First-principles data

Ru (0001), bare, tris(acetylacetonato)iridium adsorbed on a full inhibitor layer of (dimethylamino)trimethylsilane (bound by SiMe3(NMe2) → SiC5H14N* + ½ H2; 1.9 per nm²), A = 1.57 nm² per cell by rev-vdW-DF2//r2SCAN+rVV10 (remark: not checked against measurements) → ΔE_ads for the molecularly adsorbed state (negative = stable) -0.64 eV
hydroxylated (1̄11) surface of monoclinic HfO₂ with terminal and bridging OH coverages of 2.3 and 2.3 nm⁻², respectively, tricarbonyl(2,3-dimethylbutadiene)ruthenium adsorbed, A = 1.31 nm² per cell by ωB97M-V//r2SCAN+rVV10 (remark: not checked against measurements) → ΔE_ads for the molecularly adsorbed state (negative = stable) -1.11 eV
bare TiN(100), dicobalt hexacarbonyl tert-butylacetylene adsorbed on a full inhibitor layer of butanethiol (bound by BuSH → C4H9S* + ½ H2; 5.6 per nm²), less one molecule per cell,, 1.78 nm² cell by r2SCAN+rVV10 (remark: not checked against measurements; its electronic state is in doubt; the reference layer relaxed to a lower form) → ΔE_ads for the molecularly adsorbed state (negative = stable) -0.61 eV